Computed values

Ni2 W1 (Immm), -2% isotropic strain within the (001) plane by r2SCAN => longest center-to-vertex distance in the Ni coordination polyhedron 2.648 Å, strain perpendicular to the (001) plane 1.615 %
CaZrPt2Al (I-4m2) by PBEsol => frequency of the lowest Γ-point optical mode (negative values denote imaginary frequencies) 89.99 cm⁻¹, phonon resistivity ρph perpendicular to c at T = 300 K 53.21 μΩ·cm, ρc (phonon-limited, 300 K) 65.03 μΩ·cm, total EPC strength λ 0.557, electron mean free path at 300 K 3.107 nm
B4 Sc1 Ta1 (P6/mmm), in the unit cell of ScVB4 by OFR2 => electronic density of states near the Fermi level (within about 0.2 eV) 0.142 states/eV per atom
Ca4 Ir2 Pd1 Pt1 Zn2 (Cm) by PBEsol => K0 89 GPa